Simulation summary

1. SrCuMnSe₃ in No. 11: r²SCAN magnetic moment per atom 0.67 μB per atom
2. Tl₂NbI₄Br₂ in No. 12: r2SCAN+rVV10 magnetic moment per atom 0.00 μB per atom
3. Ce₅O₄N in No. 87: r²SCAN magnetic moment per atom 0.00 μB per atom
4. Y₆Pd₂O in No. 14: r²SCAN magnetic moment per atom 0.12 μB per atom
5. MnPt₃Zn in No. 15: r²SCAN magnetic moment per atom 0.00 μB per atom
6. Sr₃ZnRu₂O₉ in No. 14: r²SCAN magnetic moment per atom 0.00 μB per atom
7. MnCoC in No. 14: r²SCAN magnetic moment per atom 1.18 μB per atom
8. eldfellite (sodium iron(III) sulfate): r2SCAN+U magnetic moment per atom 0.00 μB per atom
9. LiCe2CuO2Te2 in P-4m2: r²SCAN magnetic moment per atom 0.00 μB per atom
10. Ba2MnNbO6 in Pnma: r2SCAN+U magnetic moment per atom 0.00 μB per atom
11. CoRh₄Zn₂Sn in No. 123: r²SCAN magnetic moment per atom 0.42 μB per atom
12. t-triiron boride in No. 82: r²SCAN magnetic moment per atom 1.82 μB per atom
13. Cr₄RhIr₇ in No. 2: r²SCAN magnetic moment per atom 0.07 μB per atom
14. VNi₃Pt₃ in No. 176: r²SCAN magnetic moment per atom 0.29 μB per atom
15. TiTa₂Mo in No. 123: r²SCAN magnetic moment per atom 0.00 μB per atom
16. Nb₂PtSe₆ in No. 12: r2SCAN+rVV10 magnetic moment per atom 0.00 μB per atom